First-principles data

Within RPBE, a neutral Al monovacancy in Al2SbBi (P-4m2, No. 115) (32-atom cell) is found to have a computed widest gap in the density of states around E_F of 0.592 eV and a computed E_gap (HOMO-LUMO) of 0.000 eV. A neutral Hf monovacancy in hafnium oxide (HfO2) (Pbca, No. 61) (24-atom cell) was studied in HSE06@PBE, where its computed widest gap in the density of states around E_F equals 3.602 eV, its computed E_gap (HOMO-LUMO) equals 1.502 eV, its total spin magnetic moment of the cell equals 4 μB and its maximum spin magnetic moment on a single atom equals 0.399 μB. In the lab, undoped HfO2 (monoclinic, P21/c) shows a band gap of 6.0 eV (approximate). AlIn2As3 (P3m1, No. 156) was studied in HSE06, where its computed widest gap in the density of states around E_F equals 0.887 eV and its computed E_gap (HOMO-LUMO) equals 0.887 eV. A 2D form of SnGeSe4 was studied in HSEsol, where its computed widest gap in the density of states around E_F equals 0.849 eV and its computed E_gap (HOMO-LUMO) equals 0.849 eV.